Task: estimate the vdW-DF2 result for a neutral In vacancy in Cu7In (space group Fm-3m) (32-atom cell, In-rich) (remark: doubtful).
Answer: formation energy E_f 0.15 eV

Task: estimate the DFT-PBEsol result for a neutral Te-on-As antisite in CrAsTe (space group P213) (24-atom cell, from the pure elements).
Answer: formation energy E_f 0.26 eV

Q: What does r2SCAN+SOC give for Ti_Hf[0] in ordered Hf0.2Zr0.2Ti0.6N (space group I4mm) (relative to the pure elements, supercell of 50 atoms) (remark: doubtful: it includes the strain energy of another functional's geometry)?
A: The formation energy E_f is -0.08 eV.

Task: estimate the r2SCAN+rVV10 result for Ta_i[0] in ordered HfTaSe3.5Te0.5 (space group Pm) (relative to the pure elements, supercell of 24 atoms) (remark: doubtful: it includes the strain energy of another functional's geometry).
Answer: formation energy E_f 0.16 eV